First-principles data

Task: estimate the DD-PBE0 result for diffusion of the O self-interstitial along the (101) twin boundary in monoclinic HfO2 (charge -2) (remark: the same calculation in r2SCAN missed its lab check; no finite-size charge correction).
Answer: migration barrier (along [010]) 0.74 eV, migration barrier (along [-101]) 0.58 eV and migration barrier in the easiest direction minus the bulk's 0.34 eV

Q: What does r2SCAN give for Ti at an interstitial site in 4H-SiC (4H polytype, charge +2, 2 unpaired electrons)?
A: The distance from Ti to C (the 3 nearest C) is 2.09 Å, the stretching force constant between Ti and C (the 3 nearest C) is 10.2 eV/Å², the distance from Ti to Si (the 3 nearest Si) is 2.23 Å, the stretching force constant between Ti and Si (the 3 nearest Si) is 14.9 eV/Å², the distance from Ti to C (the 4th to 6th nearest C) is 2.35 Å and the stretching force constant between Ti and C (the 4th to 6th nearest C) is 2.9 eV/Å².

Q: What does RPBE molecular dynamics give for one impact of a neutral 15 eV Ar atom on Cl-covered GaN(0001), θ = 0.75 per top Ga atom (incident along the normal, aimed at a point 0.1 Å from the highest atom, which is Cl, on a line that passes 0.13 Å from Cl 2.1 Å above the top and 0.40 Å from Ga at the top, slab at 0 K) (remark: not checked against measurements; one trajectory, not a mean)?
A: The number of the slab's bonds left broken (between the atoms that remain, after relaxing) is 6 and the number of new bonds in the slab (between the atoms that remain, after relaxing) is 4.

Task: estimate the r²SCAN molecular dynamics result for the recoil ejection of GeF from the surface of clean Ge(100)-p(2×2) (buckled dimers) + 1.6 HF/nm² (kick along the outward normal to the group GeF as a whole, which has 3 Ge-Ge bonds to the surface and whose Ge lies 1.68 Å below the highest atom, 1.28 nm² cell at 0 K, one trajectory after a recoil of 6.676 eV).
Answer: largest displacement in the slab (as the GeF comes clear) 1.35 Å

Task: estimate the LAK on r²SCAN geometries result for an In atom (bonded to 6 O; 3.62 Å from the defect) at an O vacancy with one H 3.6 Å away (charge -1; as H on metal; the missing O was bonded to 3 In and 1 Ga; the metals nearest to the vacant site are Ga at 1.3 Å, In at 1.7 Å, In at 2.6 Å, In at 2.6 Å and In at 3.7 Å) in amorphous In-Ga oxide (In:Ga = 3:1) (remark: such values missed their lab check, which had only other elements; a learned potential made the glass; metals trap two of the electrons, and in HSE06 such forms are almost never as stable as charge +1).
Answer: quadrupole coupling C_Q of ¹¹⁵In -121 MHz

Q: What does r²SCAN+rVV10//rev-vdW-DF2 give for the reaction SiH3N(CH3)2* → SiH2N(CH3)2* + H* on Si-terminated IrSi(011) (axes b < a < c) precovered with 2.5 CH2CHCH2 per nm² (1.57 nm² cell) (remark: the same calculation in rev-vdW-DF2 missed its lab check on clean surfaces' barriers; the layer rearranges into a higher form than its reference, and a lower one may exist; any barrier to entering the layer is left out)?
A: The energy of the transition state relative to the gas-phase reactant is -0.38 eV.

Q: What does r²SCAN+rVV10 give for (001)-oriented polar orthorhombic Hf0.5Zr0.5O2 (space group Pca2_1) between short-circuited titanium-terminated TiC(111) electrodes (8 cation planes thick, ordered alloy, rock-salt TiC strained to fit the film, abrupt single-domain model, polarization counted from cubic fluorite, polarized from bottom to top, with one O moved from the film's outermost layer into the electrode at the bottom interface, one per 79 Å², neutral cell, planes counted from the interface that the polarization points away from) (remark: not checked against measurements; an electrode reconstructed; the defect may be spread over several sites; the film became distorted at an interface)?
A: The mean cation Bader charge in cation plane 7 is 2.53 e and the mean cation Bader charge in cation plane 8 is 1.95 e.

Q: What does DD-PBE0 on HSE06 geometries give for Nb on Zr's site next to Sc on Zr's site in monoclinic ZrO2 (P21/c) (charge -1, spin 1/2, about C1 symmetry, nucleus: O with 1 Nb at 2.13 Å and 3 Zr at 2.16 to 2.28 Å, 2.13 Å from the atom with the most spin)?
A: The isotropic ¹⁷O hyperfine coupling a is 1.52 MHz, the axial ¹⁷O hyperfine coupling b (A∥ = a + 2b) is -2.48 MHz and the net spin on the atom (in its Voronoi cell) is 0.023 electrons.

Q: What does r²SCAN+rVV10 give for the band of the scissor of NH2 bonded to two Mo (one mode per cell) at the reacting site before the step NH2* → NH* + H* (earlier: NH2 is adsorbed alone) on bare Mo(110) surface (1.1 nm² cell) (remark: not checked against measurements)?
A: The infrared intensity (per cell, field normal to the surface) is 32 km/mol.

Q: What does PBEsol on r²SCAN geometries give for Hf diffusing by the vacancy mechanism in NbAl3 (No. 139) (on Al's site, paired with a vacancy of Al, rich limits set by the pure elements or spontaneous vacancies, ignoring other compounds) (remark: the same calculation in r2SCAN missed its lab check; an upper bound; diffusion in real samples may be far faster)?
A: The activation energy of diffusion with equilibrium vacancies (Nb-rich) is 2.79 eV and the activation energy of diffusion with equilibrium vacancies (Al-rich) is 3.36 eV.

Task: estimate the LAK on r²SCAN geometries result for a Ga atom (bonded to 4 O; to 5 O without the defect; 2.17 Å from the defect) at an O vacancy (charge +2; the missing O was bonded to 3 Ga; nearest metals Ga at 2.2 Å, Ga at 2.2 Å, Ga at 2.8 Å, Ga at 2.9 Å and Ga at 3.5 Å) in amorphous ternary oxide containing indium and gallium in a mole ratio of 1 to 1 (remark: such values missed their lab check; a learned potential made the glass).
Answer: quadrupole coupling C_Q of ⁷¹Ga -10.5 MHz

Task: estimate the PBEsol result for a-Ru30Ta45N25 (melt-quenched) (remark: a learned potential made the glass).
Answer: density of states at the Fermi level 0.56 states/(eV atom)